CsLiCu2Br4 (I222, orthorhombic), [100] axis strained by +1%, remaining dimensions unchanged by DD-RSH-CAM (remark: doubtful: the differences between the cells may be largely numerical noise or rounding) -> computed smallest direct gap 6.510 eV
Sr2Cu2MgO2Se2 (I4/mmm) by r²SCAN+D3(BJ)-ATM -> computed smallest direct gap 1.800 eV
GaAl2NP2 (P3m1, trigonal), -0.5% equibiaxial strain in (0001) by r²SCANh -> computed smallest direct gap 0.981 eV
BeHgMg2Te4 (R3m) by sX-LDA -> computed smallest direct gap 1.383 eV